Calculated properties

ωB97M-V/SMD//B3LYP-D4 run on second intermediate in the aqueous cleavage of the Hf-O bond of Hf(OH)3-OAl(OH)2(H2O) (a cluster model of doped or mixed HfO2) by H3PO4, 3 further explicit waters, etchant at 1 mol/L, a path on which the metal first binds the new group; at this point: with the bond whole and a new group other than water on the metal finished: Hf-O Wiberg bond order (bond to the leaving group) = 0.49, intrinsic atomic orbital charge on the central Hf = 1.75 e, intrinsic atomic orbital charge on the leaving O = -0.83 e
r²SCAN+rVV10 run on (2×1) Ge(100) with one hydrogen atom chemisorbed on each atom of the surface dimers, etch step (*Ge)2(*GeH)GeF + HF(g) → (*Ge)2GeF2 + *GeH2 (HF breaking the Ge-Ge dimer bond), simulation cell of 1.28 nm² finished: change in the cell's outward dipole (at the transition state, from the surface before the step) = 0.05 e Å, Hirshfeld charge of the reacting F atom (at the transition state) = -0.13 e, Hirshfeld charge of the reacting H atom (at the transition state) = 0.10 e, change in the cell's outward dipole (with the products adsorbed, from the surface before the step) = -0.03 e Å
DFT (PBEsol) run on yttrium-doped wurtzite GaN (4.17% of cation sites), 0 GPa, one Ga₄₆Y₂N₄₈ quasirandom supercell, spatially uniform +P to −P switching through P6_3/mmc (remark: the same calculation in r2SCAN+rVV10 missed its lab check; real films switch at far lower fields) finished: intrinsic coercive field from the path's steepest slope (forward) = 37.3 MV/cm, intrinsic coercive field from the path's steepest slope (backward) = 37.3 MV/cm
r²SCAN ΔSCF run on amorphous HfO2 between TiN(001) electrodes with 5.2 more O per nm², added N atom (bonded to 1 Ti at 1.74 Å and 2 Hf at 2.14 to 2.75 Å; 2.1 Å into the amorphous HfO2 from the electrode's outer plane) at N on O's site (2.1 Å into the amorphous HfO2 from the electrode's outer plane) in a stack (remark: atoms' shifts narrowly missed their lab check; one small model of the interface; the stack has a lower, rebuilt form) finished: core-level N 1s binding energy (from the Fermi level, calibrated to one measured line) = 395.08 eV, core-level N 1s binding-energy shift (relative to the mean line inside the electrode without the defect) = -2.21 eV
PBE0-D3(BJ)//ωB97X-D3(BJ) run on formation of the loosely bound complex InH₂(NH₃)⁻ and a free H atom by DEA to InH₃(NH₃) in the gas phase (remark: not checked against measurements) finished: thermochemical threshold energy at 0 K = 2.06 eV
transition-state theory on r²SCAN+rVV10 run on bare molybdenum(110), reaction Ru(EtCp)2 → Ru(EtCp)* + EtCp* (Ru(EtCp)2 = bis(ethylcyclopentadienyl)ruthenium) at a full inhibitor layer of butylphosphonic acid (bound by BuPO3H2 → PC4H10O3* + ½ H2; 5.9 per nm²), less one molecule per cell,, in-plane cell area 1.54 nm², pressure of the gas 10 Pa (remark: not checked against measurements; a surface atom is drawn up, over an unknown barrier; from a constrained structure, not a true saddle; its electronic state is in doubt; the final products' energy is unknown; the reference layer relaxed to a lower form; with estimated vibrations) finished: log10 of the net rate per site in s⁻¹, ignoring competing reactions (150 °C) = -100.6, log10 of the net rate per site in s⁻¹, ignoring competing reactions (250 °C) = -81.6, log10 of the net rate per site in s⁻¹, ignoring competing reactions (350 °C) = -68.7
r²SCAN with semicore states run on amorphous multicomponent oxide with In, Ga and Zn cations in a mole ratio of 2:1:2, In atom (bonded to 6 O at 2.10 to 2.46 Å), non-defective cell, melt-quench realization 2 (remark: such values missed their lab check, which had only other elements; a learned potential made the glass) finished: quadrupole coupling C_Q of ¹¹⁵In = 290 MHz
r²SCAN ΔSCF on r²SCAN+rVV10 geometries run on clean α-Al₂O₃(0001), F atom (bonded to Xe, and to Al of the surface) of intact adsorbed XeF2, adsorbed at a surface density of 0.73 × 10¹⁴ per cm² (remark: not checked against measurements; at best metastable, as a reacted form is lower) finished: initial-state part of the F 1s shift (relative to F bonded to Xe in gaseous XeF2) = 0.68 eV
HSE06 hybrid DFT run on Pca2₁ HfO₂ with 3.12% Te on the cation sites, stress-free, Hf₃₁TeO₆₄ SQS supercell, one configuration (remark: not checked against measurements) finished: Hill bulk modulus = 215 GPa, Hill shear modulus = 116 GPa
DLPNO-CCSD(T)/CBS//B3LYP-D4 plus ωB97M-V/SMD solvation run on oxidation of the Si–Si bond in the silicon cluster model Si(SiH₃)F₂–SiH₃ by aqueous peracetic acid, explicit solvation by 3 extra waters, 1 molar etchant, oxidation in more than one elementary step (remark: this method missed its lab check) finished: Gibbs energy barrier at 25 °C (largest rise from the reactants or any minimum reached first) = 60.0 kJ/mol, log10 of the Eyring rate per bond in s⁻¹ (25 °C, 1 mol/L of etchant) = 2.3
rev-vdW-DF2 run on dissociation step *CH₃NH₂ → *CH₃ + *NH₂ on the (100) facet of HfN terminated by both Hf and N (remark: not checked against measurements; the program warned about an electronic state) finished: reaction energy (each species adsorbed separately) = -0.98 eV
r2SCAN meta-GGA run on interstitial oxygen near the interface between amorphous Al₂O₃ and the underlying amorphous InGa₃Zn₂O₈, 2.9 Å into the amorphous Al2O3 from interface 2, bonded to 4 Al at charge +2, bonded to 3 Al at charge -2, Fermi level at the VBM of amorphous InGa3Zn2O8, against O2 molecules (remark: one site in one model; not checked against measurements) finished: formation energy (charge +1) = 1.33 eV, formation energy (charge 0) = 0.93 eV, formation energy (charge -1) = 1.90 eV, formation energy (charge -2) = 3.02 eV
r²SCAN+rVV10 run on ordered GeSe₀.₇₅S₀.₂₅ (P1̄), interstitial Cu, alloy with ordered site occupancies finished: Bader charge of the Cu atom (defect charge +1) = 0.31 e
ωB97M-V//ωB97X-D3(BJ) run on gaseous TiH2F⁻, anion of: fluorodihydridotitanium finished: ground-state spin multiplicity = 3
rev-vdW-DF2 run on CH₃C(O)CH₂O* + O* → CH₂C(O)CH₂O* + OH* step on the (111) surface of Cu finished: C-H distance in the transition state (breaking bond) = 1.39 Å, H-O distance in the transition state (forming bond) = 1.24 Å, magnitude of the transition state's imaginary frequency (rigid slab) = 1138 cm-1, net Bader charge on the adsorbate in the transition state = -1.65 e, zero-point correction to the forward barrier = -0.12 eV
B3LYP-D4/C-PCM with no outer waters run on [Ni(C₂H₃N₃)(H₂O)₅]²⁺(aq), octahedral, triplet, ligand bound by 1 ring N, protonated at ring N; ligand, in any protonation state: 1,2,3-triazole (remark: a structure keeps a stray imaginary mode) finished: highest harmonic wavenumber = 3822 cm-1
r2SCAN meta-GGA run on amorphous indium zinc oxide with an atomic In:Zn ratio of 1:3, O atom (bonded to 4 Zn at 1.98 to 2.10 Å), non-defective cell, melt-quench realization 2 (remark: such values missed their lab check; a learned potential made the glass) finished: quadrupole coupling C_Q of ¹⁷O = 5.19 MHz, field-gradient asymmetry η = 0.07
scalar-relativistic r²SCAN run on pair of neutral Ni and Tc atoms in vacuum, best candidate found for the electronic ground state finished: energy of the next electron configuration found above the lowest (1.4 Å apart) = 0.51 eV, energy of the next electron configuration found above the lowest (1.5 Å apart) = 0.03 eV, energy of the next electron configuration found above the lowest (1.6 Å apart) = 0.35 eV, energy of the next electron configuration found above the lowest (1.8 Å apart) = 0.75 eV, energy of the next electron configuration found above the lowest (2 Å apart) = 0.92 eV
ωB97M-V//r²SCAN+rVV10 run on amorphous SiO₂ with 4.1 OH/nm², dimethylbis(methylcyclopentadienyl)hafnium adsorbed, A = 1.45 nm² per cell (remark: not checked against measurements; one patch of a glass that a learned potential made; the slab has a lower form) finished: molecular adsorption energy (negative if bound) = -1.11 eV
transition-state theory on rev-vdW-DF2//r²SCAN+rVV10 run on fluorinated monoclinic HfO₂(1̄11) surface at a F coverage of 18.3 nm⁻², etch step *HfF4 + *O + HF(g) + HF(g) → *HfF4-F + *O-H + HF(g) (HF splitting its H-F bond over HfF4 and O, with a second HF as the proton's relay), initial first coordination shell of one Hf: O at 1.96, 1.98, 2.22 Å and F at 2.01, 2.05, 2.14, 2.34 Å, in-plane cell area 1.31 nm² (remark: not checked against measurements; the products lie above the transition state; the surface is metastable, as it has a lower form) finished: log10 of the rate constant of crossing the barrier in s⁻¹ (from the adsorbed state, 25 °C) = -8.9, log10 of the rate constant of crossing the barrier in s⁻¹ (from the adsorbed state, 250 °C) = 0.1, log10 of the rate constant of crossing the barrier in s⁻¹ (from the adsorbed state, 600 °C) = 5.0
DFT-LDA run on P21/c-ZrO₂, film constrained in plane to the (101) net of the polar phase, biaxially strained by -2%, in its own energetically favored orientation (remark: not checked against measurements; the monoclinic phase is strongly distorted) finished: shortest edge of the pseudocubic cell = 4.916 Å, middle edge of the pseudocubic cell = 5.167 Å, longest edge of the pseudocubic cell = 5.408 Å
HSE06 ΔSCF on r²SCAN+rVV10 geometries run on Cl–Si(111) (one Si–Cl bond per top-layer atom), C atom (in C2H6In; bonded to 3 H and In; one of 2 alike) of reacted InMe3 (split into C2H6ClIn (with Cl from the slab, with no bond to the surface) and CH3 (on Si)), adsorbed at a surface density of 0.87 × 10¹⁴ per cm² (remark: not checked against measurements; other products may be lower) finished: core-level C 1s binding-energy shift (relative to C bonded to 3 H and In in gaseous InMe3) = -0.54 eV
CCSD(T)//ωB97X-D3(BJ) run on the gas-phase ion-pair formation e⁻ + SiCl3(NH2) → SiCl3⁺ + NH2⁻ + e⁻ (remark: not checked against measurements) finished: thermochemical threshold energy at 0 K = 11.82 eV
r²SCAN-D4/SMD//B3LYP-D4 run on acidic Ge–N hydrolysis of Ge(OH)₃-NH₂ (oxidized Ge nitride surface cluster) with H₃O⁺(aq), microsolvated by 3 extra waters, 1 mol/L etchant, associative route (remark: this method missed its lab check; in ωB97M-V/SMD it lies below a neighboring minimum, so is no barrier from that side) finished: Gibbs energy of the second transition state relative to the separated reactants (H transfer, 25 °C) = -28.0 kJ/mol